At the r2SCAN level, AlRbAsH (P63mc) (lattice parameters set to RbAlPH values) shows a hole mass (harmonic mean over directions) of 0.363 m_e, a shear modulus (Hill average) of 27.09 GPa, a Young's modulus (Hill average) of 68.68 GPa, an elastic constant C11 of 97.96 GPa and an elastic constant C12 of 45.34 GPa.
According to SCAN, LiSeAsS (Cm) (biaxially strained by +1% in the (100) plane) has a hole mass (harmonic mean over directions) of 0.325 m_e, an energy relative to the unstrained cell of 0.865 meV/atom and a mean in-plane stress, positive in tension of 0.870 GPa.